DFT results

tetragonal Co2IrPd2 (space group P4/n, tetragonal) by MACE-MPA-0 (machine-learned potential) → volume 13.5 Å³/atom
tetragonal Hg2LiTe4Tl (space group I-42m, tetragonal) by r2SCAN meta-GGA → theoretical smallest direct gap 0.472 eV
Nb2Re2S7Te (space group Pm) by r²SCAN+D3(BJ) → bulk modulus 54 GPa
Mn2Fe3Ni2 (space group I4mm) by MEAM (force field) → volume 11.7 Å³/atom
orthorhombic BiCd2O6P (space group Cmc21, orthorhombic) by MACE-MPA-0 (machine-learned potential) → shear modulus (Hill average) 27.42 GPa, Young's modulus (Hill average) 74.74 GPa, Poisson's ratio (Hill average) 0.363, longitudinal speed of sound in a polycrystal 4.378 km/s, transverse speed of sound in a polycrystal 2.031 km/s, elastic Debye temperature 282.5 K
tetragonal BiO2Y2 (space group I4/mmm, tetragonal), [100] axis strained uniaxially by +1.2% by MACE-MPA-0 (machine-learned potential) → energy relative to the unstrained cell 0.590 meV/atom, uniaxial stress, positive in tension 0.775 GPa
tetragonal AsAu2LaSb (space group P4/nmm, tetragonal) by r²SCAN+SOC → volume 23.5 Å³/atom
Zr5TaGe4 (space group P4/m), -1% biaxial strain in the (001) plane by GAM → energy relative to the unstrained cell 3.629 meV/atom, mean in-plane stress, positive in tension -2.916 GPa
Pb2H6Zn (space group P21/c) by HSE06 hybrid DFT (remark: doubtful: it includes the strain energy of another functional's geometry) → energy of formation 0.36 eV/atom
hexagonal PbYZn (space group P63/mmc, hexagonal), -1.5% isotropic strain within the (11-20) plane by DFT (PBEsol) → density of states within about 0.4 eV of the Fermi level 0.203 states/eV per atom, energy relative to the unstrained cell 4.078 meV/atom, mean in-plane stress, positive in tension -1.915 GPa
tetragonal BeMnS2 (space group I-42d, tetragonal), at 4.5 gigapascals by r2SCAN meta-GGA → theoretical smallest direct gap 2.695 eV
cubic NZn4 (space group Pm-3m, cubic) by DFT (PBEsol) → lowest optical phonon at the zone centre (negative if imaginary) -86.18 cm⁻¹
VCoSi (space group F-43m) by SevenNet-l3i5 (machine-learned potential) → energy of formation -0.43 eV/atom
Pb4HgTe5 (space group I4/mmm), +2% biaxial strain in the (001) plane by r2SCAN meta-GGA → energy relative to the unstrained cell 7.888 meV/atom, mean in-plane stress, positive in tension 1.784 GPa
orthorhombic LaNiSiSn (space group Cmcm, orthorhombic), [100]–[010] shear strain: +1.8% by DFT (PBEsol) → density of states within about 0.2 eV of the Fermi level 0.406 states/eV per atom, energy relative to the unstrained cell 0.612 meV/atom, shear stress 0.561 GPa
LiZrPdIn (space group P4/nmm), on the lattice of LiZrNiIn by mTASK → density of states within about 0.2 eV of the Fermi level 0.382 states/eV per atom
trigonal Re2S3Ta2Te5 (space group P3m1, trigonal) by r²SCAN+rVV10 → density of states within about 0.4 eV of the Fermi level 0.525 states/eV per atom, spin polarisation near the Fermi level 11.75 %
monoclinic NbS6TiV (space group Cm, monoclinic), -2.25% strain along [010], no Poisson relaxation by r²SCAN+D3(BJ) → theoretical band gap 0.00 eV
hexagonal AuCaSb (space group P63mc, hexagonal), +0.8% isotropic strain within the (10-10) plane by r2SCAN meta-GGA (remark: doubtful: the k-mesh, or the interpolation on it, may be too coarse) → density of states within about 0.2 eV of the Fermi level 0.052 states/eV per atom
rhombohedral BiCl6Li2Tl (space group R-3, rhombohedral) by DFT (PBEsol) → volume 28.2 Å³/atom
orthorhombic AlMo5Ti (space group Fmm2, orthorhombic), at 3 gigapascals by HSE12 → density of states within about 0.2 eV of the Fermi level 0.461 states/eV per atom
orthorhombic Al5As3PSb (space group Imm2, orthorhombic) by PET-OMAD-S (machine-learned potential) → volume 23.5 Å³/atom
monoclinic CdPb5Sn2Te8 (space group Cm, monoclinic) by N12 (remark: doubtful) → hole mass (harmonic mean over directions) 0.218 m_e
Mg2Gd3In (space group Cmmm) by DFT (PBEsol) → volume 26.6 Å³/atom